Computed values

According to HSE06+D3(BJ), interstitial H near the interface of amorphous Al2O3 on SnO(001) (depth 0.0 Å in SnO from interface 1, O-bonded (1) at charge +1, Sn-bonded (1) at charge -1) (remark: one site in one model; shallow levels aren't counted; its depth differs with its charge) has a charge state stable throughout the band gap of SnO of 1 e.